Computed values

| formula | space group | system | functional | remark | result |
|---|---|---|---|---|---|
| rutile SnO2 | P42/mnm | Ca on Sn's site, charge 0, spin 1, about C2v symmetry, nucleus: Ca with 6 O at 2.17 to 2.38 Å, part of the defect, 2.38 Å from the atom with the most spin | hybrid DFT (HSE06) | the isotropic part lacks core polarization | A$_{iso}$(⁴³Ca) 2.35 MHz; anisotropic ⁴³Ca hyperfine constant b (A∥ = a + 2b) 0.08 MHz |
| amorphous oxide with a metal composition of In:Ga:Zn = 3:2:1 | - | In atom (bonded to 6 O; to 5 O without the defect; 3.08 Å from the defect) at interstitial H (charge -1; as a hydroxyl; nearest metals Zn at 2.2 Å, Zn at 2.4 Å, Zn at 2.5 Å, In at 3.0 Å and In at 3.1 Å) | HSE06 on r2SCAN geometries | such values missed their lab check, which had only other elements; a learned potential made the glass; the structure isn't a minimum in HSE06; it may ionize in a larger cell; metals trap two of the electrons, and in HSE06 such forms are almost never as stable as charge +1; the sign means little, as η is near 1 | ¹¹⁵In quadrupolar coupling constant C_Q 150 MHz |
| MoN | Pnma | interstitial Cl, Cl takes a site of N and pushes that atom out, under 1 bar of Cl2, if no compound forms | r2SCAN+rVV10 on rescaled r2SCAN geometries | not checked against measurements; the defect's cell may have distorted, which slightly raises its energy; the small cell strains the interstitial, raising its energy | log10 of the chlorine solubility (atoms per host atom) at 100 °C -82.4; log10 of the chlorine solubility (atoms per host atom) at 400 °C -47.9; log10 of the chlorine solubility (atoms per host atom) at 800 °C -31.8 |
| amorphous InZnO_x (In/Zn = 1/3) | - | Zn atom (bonded to 4 O; 2.79 Å from the defect) at interstitial H (charge +1; as a hydroxyl; nearest metals Zn at 2.2 Å, Zn at 2.5 Å, In at 2.7 Å, In at 2.8 Å and Zn at 2.8 Å) | LAK on r2SCAN geometries | such values missed their lab check; a learned potential made the glass | QCC C_Q for Zn-67 -16.4 MHz |
| [Cu(C$_4$H$_4$O$_4$)(H$_2$O)]⁻(aq) | - | distorted T-shaped, singlet, ligand bound by 2 carboxyl O; ligand, in any protonation state: succinate | ωB97M-V/SMD//B3LYP-D4 with no outer waters | - | q$_{IAO}$(Cu) 0.73 e; intrinsic atomic orbital charge on the succinate ligand -1.82 e; IAO-derived charge of the aquo ligand 0.09 e; most positive H atomic charge (IAO) 0.439 e |
| pristine α-Al$_2$O$_3$(0001) | - | reaction AlCl3(THF)* + THF(g) → AlCl3(THF)2* at a top Al atom (originally bonded to 3 O), 1.37 nm^2 surface supercell | r2SCAN+rVV10 | not checked against measurements; a state may be metastable; crowded by its periodic images | ΔE$_{rxn}$ for the ligand-uptake step -0.94 eV |
| clean β-Ga$_2$O$_3$(010) | - | ligand transfer O* + Hacac → O-H* + acac*, which hands acac to a top Ga atom (originally bonded to 3 O), 1.37 nm^2 surface supercell | ωB97M-V//r2SCAN+rVV10 | not checked against measurements; the surface is metastable, as it has a lower form | reaction energy relative to the separated reactants, surface in its most stable configuration found -3.91 eV |
| the reaction Al(CH3)3* → Al(CH3)2* + CH3* on Al-terminated Al3Ta(110) precovered with 7.2 Br per nm² | - | 1.4 nm² cell | rev-vdW-DF2 | the layer has a lower arrangement that the search missed; the surface itself rearranges; counts from the reactant's rearranged layer; may include a further rebuilding of the surface | r(Al···C) of the scissile bond in the transition structure 2.81 Å; TS imaginary mode frequency with a frozen slab (absolute value) 70 cm^-1; total net Bader charge of the adsorbed species in the TS geometry 0.08 e; ZPE difference between transition state and initial state 0.02 eV |
| magnesia | - | aluminum interstitial migration, path: the lowest for long-range travel, charge +1 | hybrid DFT (HSE06) | not checked against measurements | lowest eigenvalue of the saddle-point elastic dipole tensor relative to the orientation-averaged ground state (positive for lattice expansion) -7.2 eV; intermediate principal component of the activation elastic dipole, saddle point minus orientation-averaged ground state (positive if it expands the crystal) 1.0 eV; highest principal value of the activation elastic dipole tensor (saddle point minus orientation-averaged ground state, positive for expansion) 16.4 eV |
| amorphous oxide with a metal composition of In:Ga:Zn = 5:1:3 | - | O atom (bonded to 3 In and 1 Zn at 2.00 to 2.37 Å), no defects, quench #5 | HSE06 on r2SCAN geometries | such values missed their lab check; a learned potential made the glass | ¹⁷O quadrupole coupling C_Q (eQV_zz/h) 1.28 MHz |
| one F atom on free-standing graphene with an O-substituted divacancy (4 rim atoms replaced) | - | - | r2SCAN+rVV10 | the atom probably desorbs more easily than it passes | ΔE$_{ZPE}$ for permeation through the sheet, starting from the adsorption site -0.02 eV |
| Al(CH3CH(CH2)CH3)(iPr-amd) adsorbed on Al/Cu-terminated θ-CuAl2(101) | - | iPr-amd: N,N'-diisopropylacetamidinate | rev-vdW-DF2 | - | q$_{Bader}$(ads) 0.31 e; ΔΦ upon adsorption (1 adsorbate per 1.88 nm²) -0.95 eV; top harmonic vibrational frequency of the adsorbed species 3058 cm^-1 |
| amorphous oxide with a metal composition of In:Ga:Zn = 2:1:2 | - | O atom (bonded to 3 In and 1 Zn at 2.06 to 2.23 Å), no defects, quench #5 | HSE06 on r2SCAN geometries | such values missed their lab check; a learned potential made the glass | ¹⁷O quadrupole coupling C_Q (eQV_zz/h) -4.00 MHz |
| hafnium zirconate | Pc | defect pair of an aluminum-on-zirconium substitution and a titanium-on-hafnium substitution, polar orthorhombic phase, Hf and Zr in alternate (001) planes, charge -2, spin 1/2, about C1 symmetry, nucleus: Hf with 7 O at 2.02 to 2.31 Å, 3.78 Å from the atom with the most spin | PBEsol on HSE06 geometries | hardly checked against measurements for such a metal; the isotropic part lacks core polarization | ¹⁷⁷Hf isotropic hyperfine parameter a$_{iso}$ 1.79 MHz; axial part (A∥ − A$_{iso}$)/2 of the ¹⁷⁷Hf hyperfine tensor 0.31 MHz |
| zirconium monocarbide | Fm$\bar{3}$m | titanium-on-zirconium substitution | RPBE on r2SCAN geometries | not checked against measurements | defect formation energy of dissolved Ti, chemical potentials fixed by bulk Ti and bulk Zr 0.59 eV |
| gas-phase dissociative electron attachment e⁻ + ScH(OiPr)2 → ScH(OiPr) + OiPr⁻ | - | - | ωB97M-V//ωB97X-D3(BJ) | not checked against measurements | thermodynamic threshold (T = 0 K) 3.36 eV |
| ALD cycle of NiCp2 then N$_2$H$_4$ depositing Ni thermally on Ni(111) | - | doses: 10 Pa for 2 s then 100 Pa for 10 s, with 5 s purges | a mean-field microkinetic model on r2SCAN+rVV10//rev-vdW-DF2 (worse than guessing on published processes) | this model missed its lab check; the model has no sink for the precursor's carbon, so any that stays limits growth; saturation is unsure, as dense layers rebuild the surface; no growth of Ni, with solid C favoured; that may be false, as this functional puts deposition too far uphill | net growth per cycle (GPC) of Ni at 100 °C 0.0080 atoms/nm²; net growth per cycle (GPC) of Ni at 200 °C 0.00 atoms/nm² |
| α-cristobalite SiO$_2$(101) with 4.9 ≡Si-OH per nm² (one OH per surface Si bearing it) | - | etch step (*NH)3SiF + HF(g) + HF(g) → (*NH)2SiF2 + *NH2 + HF(g) (HF breaking the Si-N back bond, with a second HF as the proton's relay; NH in place of three of the site's O neighbours), 1.63 nm^2 surface supercell | ωB97M-V//r2SCAN+rVV10 with a CCSD(T) cluster correction | r2SCAN+rVV10 missed its lab check on barriers; a better way to the gas may need less; a higher saddle may lie on the way; the saddle covers only a later part of the step | effective barrier including desorption, defined as the largest rise from any state to a later state 0.45 eV |
| W–N bond-breaking step in wet etching of surface-oxidized tungsten nitride by aqueous H$_2$O$_2$ (WO$_2$(OH)-NHWO$_2$OH cluster, no O–O scission) | - | 3 additional explicit waters, etchant concentration 1 mol/L, via initial coordination of the entering group to the metal | PBE0-D3(BJ)/SMD//B3LYP-D4 | this method missed its lab check; the change with temperature is unreliable; the metal has fewer neighbors than in many solids, so may react far more easily than its film; the metal may hold too few waters; ωB97M-V's barriers on metals are below measured ones; forms with a further bridge, which can be much lower, were left out | log10 of the pseudo-first-order Eyring rate constant per bond in s⁻¹ at 80 °C and 1 mol/L etchant 9.0 |
| bare hexagonal La2O3(0001) | - | etch step *OH + *OH → *O + H2O(g) (H2O forming from OH and a neighbouring OH; once the site has reacted with 2 HBr), 1.20 nm² cell | r2SCAN+rVV10 | charges from the smooth valence density | atoms-in-molecules charge on the reacting hydrogen atom in the transition structure 0.64 e |
| the reaction Ru(CH3)Cp(CO)2* → Ru(CH3)Cp(CO)* + CO* on Ru(0001) precovered with 10.1 O per nm² | - | 1.59 nm² cell | rev-vdW-DF2 | - | r(Ru···C) of the scissile bond in the transition structure 2.64 Å; TS imaginary mode frequency with a frozen slab (absolute value) 164 cm^-1; total net Bader charge of the adsorbed species in the TS geometry -0.17 e; ZPE difference between transition state and initial state -0.03 eV |
| amorphous GaZnO_x (Ga/Zn = 1/2) | - | O atom (bonded to 1 Ga and 2 Zn; 2.54 Å from the defect) at an O vacancy (charge +2; the missing O was bonded to 1 Ga and 3 Zn; nearest metals Ga at 1.8 Å, Zn at 2.2 Å, Zn at 2.3 Å, Zn at 2.3 Å and Zn at 3.1 Å) | DFT (r2SCAN) | not checked against measurements; a learned potential made the glass; without the cell's charged background, about 0.2 eV higher per unit of positive charge; with the core hole its sign may differ | O 1s binding energy shift without final-state effects, relative to the O average in the defect-free film -0.61 eV; initial-state contribution to the O 1s binding energy shift, referenced to the same atom with no defect present 0.32 eV |
| amorphous In-Ga oxide (In:Ga = 1:2) | - | Ga atom (bonded to 5 O; 3.94 Å from the defect) at an O vacancy holding one H (charge +1; as H on metal; the missing O was bonded to 2 In and 1 Ga; nearest metals Ga at 1.9 Å, In at 2.7 Å, Ga at 3.0 Å, Ga at 3.2 Å and In at 3.2 Å) | DFT (r2SCAN) | such values missed their lab check; a learned potential made the glass | quadrupole interaction constant C_Q of the ⁷¹Ga nucleus 16.8 MHz; EFG asymmetry parameter η 0.36 |
| elemental silicon | - | defect pair of a single vacancy and the lithium interstitial, charge +1, spin 1, about C3v symmetry, nucleus: Si with 4 Si at 2.35 to 2.36 Å, 3.69 Å from the atom with the most spin, mean of 6 alike | hybrid DFT (HSE06) | the isotropic part lacks core polarization | isotropic HFCC of ²⁹Si -8.17 MHz; silicon-29 dipolar hyperfine coupling constant (A∥ − A$_{iso}$)/2 -2.33 MHz |